When hexagonal V₄InC₂As (P-6m2, No. 187) is calculated with rev-vdW-DF2 (remark: doubtful: it includes the strain energy of another functional's geometry), the energy of formation is -0.50 eV per atom.

When the tetragonal LaPt₂Zn₂(100) surface (I4/mmm, No. 139) (8.0 Å film) is calculated with GGA-PBEsol, the surface energy is 1.34 J/m².

When an In-on-Ag substitution (next to 8 Ag and 4 Au) in tetragonal Au₂Ag₃ (I4/mmm, No. 139) (1 in 15) is calculated with SCAN+rVV10 (remark: doubtful: it includes the strain energy of another functional's geometry), the substitution energy is -0.27 eV.

When a neutral Al-on-Mo antisite defect (8-fold site) in rhombohedral TaWMo₄Al₂ (R-3m, No. 166) (32-atom cell, from the pure elements) is calculated with OFR2 (remark: doubtful: it includes the strain energy of another functional's geometry), the defect formation energy is -0.68 eV.

When In substituting for Al (site 3 of 4) in Ti3Al7 (P-1) (1 in 21) is calculated with r²SCAN, the substitution energy is 0.73 eV.

We ran PBEsol+DMFT on SrNi4SbAs2 (P4/mmm) and found that its largest lasting moment of a d shell in the paramagnet is 0.106 μB and its largest instantaneous moment of a d shell is 0.996 μB.

We ran r²SCAN on an Au-on-Cd substitution in α-cadmium diphosphide (12.5% Au) and found that its lattice constant a is 9.869 Å, its lattice constant b is 5.419 Å, its lattice constant c is 5.160 Å, its mean distance from the doped site to its 4 nearest neighbours is 2.478 Å and its change in volume per atom is -1.681 %.

When La substituting for Sc in Sc2C (P-3m1) (1 in 18) is calculated with r²SCAN, the substitution energy is 1.09 eV.

We ran r²SCAN+rVV10 on a B-on-Cu substitution in chalcopyrite copper aluminium diselenide (1 in 8) (remark: doubtful: the moment doesn't fit the electron count, so bands are partly filled on this k-mesh) and found that its calculated widest gap near the Fermi level is 0.612 eV and its calculated gap between filled and empty levels is 0.000 eV. Measurements on undoped CuAlSe2 (chalcopyrite, I-42d) find a band gap of 2.7 eV (direct).

We ran GGA-PBEsol on the tetragonal LaZnPO(100) surface (P4/nmm, No. 129) (12.0 Å film) and found that its calculated band gap is 1.03 eV. Measurements on bulk LaZnPO (P4/nmm) find a band gap of 1.5 eV (approximate).

When the tetragonal La₂YNi₂B₂N₃(100) surface (I4/mmm, No. 139) (7.3 Å film) is calculated with DFT-LDA, the work function is 3.05 eV.

We ran GGA-PBEsol on cubic TiRuFeAl (F-43m, No. 216) and found that its net moment is 0.19 μB per atom.